{"formula": "low-density non-crystalline InGaZnO4 (mass density 4.75 g/cm³)", "case": "O atom (neighbours In at 2.08 Å (which has 5 O), In at 2.08 Å (5 O), In at 2.12 Å (5 O)), quenched, defect-free, sample ID 7, 1 eV broadening applied, energy calibrant: measured ZnO peak", "xc": "LAK with a full core hole on r2SCAN geometries", "remark": "such values missed their lab check; a learned potential made the glass", "onset energy of the oxygen K-edge NEXAFS spectrum at the 0.25 Mb level [eV]": 531.23, "O K-edge XAS intensity-weighted average energy (IWAE, 528–548 eV) [eV]": 538.37, "photon energy of the 1st of 3 absorption maxima at the oxygen K edge [eV]": 533.0, "energy of the 2nd of 3 peaks in the O K-edge XANES [eV]": 539.8, "O K-edge photoabsorption peak location (no. 3 of 3) [eV]": 544.3}